BF2 in P21/c
functional: HSE06+D3
calculated band gap: 6.81 eV

trigonal C2N4Ta3Ti3 in P3m1, #156
functional: WC
calculated band gap: 0.00 eV